Within HSE06+SOC, electrons in BaCu2SiTe4 in I222, orthorhombic is found to have a Seebeck coefficient (1e+18 cm⁻³ doping, 900 K) of -281 μV K⁻¹, a Seebeck coefficient (1e+19 cm⁻³ doping, 900 K) of -289 μV K⁻¹ and a Seebeck coefficient (1e+20 cm⁻³ doping, 900 K) of -121 μV K⁻¹. Within HSE06+SOC, holes in β-Li3TaO4 is found to have a Seebeck coefficient (1e+18 cm⁻³ doping, 900 K) of 887 μV K⁻¹, a Seebeck coefficient (1e+19 cm⁻³ doping, 900 K) of 688 μV K⁻¹, a Seebeck coefficient (1e+20 cm⁻³ doping, 900 K) of 490 μV K⁻¹ and a Seebeck coefficient (1e+21 cm⁻³ doping, 900 K) of 294 μV K⁻¹. Electrons in Ca3SnH2 in Cmcm, orthorhombic was studied in HSE06+SOC, where its Seebeck coefficient (1e+18 cm⁻³ doping, 900 K) equals -237 μV K⁻¹, its Seebeck coefficient (1e+19 cm⁻³ doping, 900 K) equals -287 μV K⁻¹ and its Seebeck coefficient (1e+20 cm⁻³ doping, 900 K) equals -136 μV K⁻¹. Holes in Ce(AsO4)F in Pnma, orthorhombic was studied in HSE06+SOC, where its Seebeck coefficient (1e+18 cm⁻³ doping, 900 K) equals 788 μV K⁻¹, its Seebeck coefficient (1e+19 cm⁻³ doping, 900 K) equals 589 μV K⁻¹, its Seebeck coefficient (1e+20 cm⁻³ doping, 900 K) equals 392 μV K⁻¹ and its Seebeck coefficient (1e+21 cm⁻³ doping, 900 K) equals 203 μV K⁻¹. Within HSE06+SOC, electrons in GaGeF5 in Immm, orthorhombic is found to have a Seebeck coefficient (1e+18 cm⁻³ doping, 900 K) of -682 μV K⁻¹, a Seebeck coefficient (1e+19 cm⁻³ doping, 900 K) of -484 μV K⁻¹, a Seebeck coefficient (1e+20 cm⁻³ doping, 900 K) of -289 μV K⁻¹ and a Seebeck coefficient (1e+21 cm⁻³ doping, 900 K) of -111 μV K⁻¹. Holes in BaSeO3 in P21/m, monoclinic was studied in r2SCAN+SOC, where its Seebeck coefficient (1e+18 cm⁻³ doping, 900 K) equals 779 μV K⁻¹, its Seebeck coefficient (1e+19 cm⁻³ doping, 900 K) equals 580 μV K⁻¹, its Seebeck coefficient (1e+20 cm⁻³ doping, 900 K) equals 382 μV K⁻¹ and its Seebeck coefficient (1e+21 cm⁻³ doping, 900 K) equals 189 μV K⁻¹. Within r2SCAN+SOC, electrons in Cs2P3 in Fmmm, orthorhombic (remark: The undoped crystal's own electrons and holes change the coefficient by 10 μV/K or more up to 10¹⁸ per cm³ at 900 K, and the second set's often at heavier doping and lower temperature too. Those values hang on the gap, and on giving electrons and holes the same relaxation time. r2SCAN usually makes a gap too narrow. HSE06 gives these bands a gap of 1.37 eV) is found to have a Seebeck coefficient (1e+18 cm⁻³ doping, 900 K) of -610 μV K⁻¹, a Seebeck coefficient (1e+19 cm⁻³ doping, 900 K) of -475 μV K⁻¹, a Seebeck coefficient (1e+20 cm⁻³ doping, 900 K) of -283 μV K⁻¹ and a Seebeck coefficient (1e+21 cm⁻³ doping, 900 K) of -110 μV K⁻¹. Electrons in TiO2(B) in C2/m was studied in HSE06+SOC, where its Seebeck coefficient (1e+18 cm⁻³ doping, 900 K) equals -776 μV K⁻¹, its Seebeck coefficient (1e+19 cm⁻³ doping, 900 K) equals -578 μV K⁻¹, its Seebeck coefficient (1e+20 cm⁻³ doping, 900 K) equals -380 μV K⁻¹ and its Seebeck coefficient (1e+21 cm⁻³ doping, 900 K) equals -190 μV K⁻¹. Electrons in Ca5P3F in P63/mcm, hexagonal was studied in r2SCAN+SOC (remark: The undoped crystal's own electrons and holes change the coefficient by 10 μV/K or more up to 10¹⁸ per cm³ at 900 K, and the second set's often at heavier doping and lower temperature too. Those values hang on the gap, and on giving electrons and holes the same relaxation time. r2SCAN usually makes a gap too narrow. HSE06 gives these bands a gap of 1.33 eV), where its Seebeck coefficient (1e+18 cm⁻³ doping, 900 K) equals -458 μV K⁻¹, its Seebeck coefficient (1e+19 cm⁻³ doping, 900 K) equals -561 μV K⁻¹, its Seebeck coefficient (1e+20 cm⁻³ doping, 900 K) equals -367 μV K⁻¹ and its Seebeck coefficient (1e+21 cm⁻³ doping, 900 K) equals -178 μV K⁻¹. Electrons in Y2Cl3 in C2/m was studied in r2SCAN+SOC (remark: The undoped crystal's own electrons and holes change the coefficient by 10 μV/K or more up to 10¹⁸ per cm³ at 600 K and up to 10¹⁹ at 900 K, and the second set's often at heavier doping and lower temperature too. Those values hang on the gap, and on giving electrons and holes the same relaxation time. r2SCAN usually makes a gap too narrow. HSE06 gives these bands a gap of 1.22 eV), where its Seebeck coefficient (1e+18 cm⁻³ doping, 900 K) equals -359 μV K⁻¹, its Seebeck coefficient (1e+19 cm⁻³ doping, 900 K) equals -478 μV K⁻¹, its Seebeck coefficient (1e+20 cm⁻³ doping, 900 K) equals -378 μV K⁻¹ and its Seebeck coefficient (1e+21 cm⁻³ doping, 900 K) equals -192 μV K⁻¹. Electrons in KNdTe2 in R-3m was studied in r2SCAN+SOC, where its Seebeck coefficient (1e+18 cm⁻³ doping, 900 K) equals -674 μV K⁻¹, its Seebeck coefficient (1e+19 cm⁻³ doping, 900 K) equals -479 μV K⁻¹, its Seebeck coefficient (1e+20 cm⁻³ doping, 900 K) equals -284 μV K⁻¹ and its Seebeck coefficient (1e+21 cm⁻³ doping, 900 K) equals -117 μV K⁻¹. Holes in BaAgSb in P63/mmc, hexagonal was studied in HSE06+SOC, where its Seebeck coefficient (1e+18 cm⁻³ doping, 900 K) equals 82 μV K⁻¹, its Seebeck coefficient (1e+19 cm⁻³ doping, 900 K) equals 177 μV K⁻¹ and its Seebeck coefficient (1e+20 cm⁻³ doping, 900 K) equals 108 μV K⁻¹.